First-principles data

Ir9Si5 in P-3m1; r2SCAN meta-GGA; average volume per atom 14.5 Å^3/atom
ZrPt₅Al in C2/m; DFT (PBEsol); average volume per atom 15.4 Å^3/atom
Th₂As₂S in Pnma; r2SCAN+rVV10; average volume per atom 25.7 Å^3/atom
YSbSi₂As₈Te₆ in P3; r2SCAN+rVV10; average volume per atom 31.0 Å^3/atom
Rb₂AsI₅ in I4mm; r2SCAN+rVV10; average volume per atom 44.6 Å^3/atom
LaAc₄Ni₂Pd₂In in P2/m; r2SCAN meta-GGA; average volume per atom 27.5 Å^3/atom
Ba5Hf2S11 in P-1; r2SCAN meta-GGA; average volume per atom 27.8 Å^3/atom
Sr₄Al₅SiAsO₁₂ in I-4; r2SCAN meta-GGA; average volume per atom 17.4 Å^3/atom
Dy₄OsIn in F-43m; r2SCAN meta-GGA; average volume per atom 26.1 Å^3/atom
Li₇BiSe₂ in Ibam; r2SCANh; average volume per atom 18.4 Å^3/atom
NaPuO₃ in Pnma; r2SCAN meta-GGA; average volume per atom 13.7 Å^3/atom
Li3Sb(OH)6Cl2 in R-3m; r2SCAN+rVV10; average volume per atom 10.4 Å^3/atom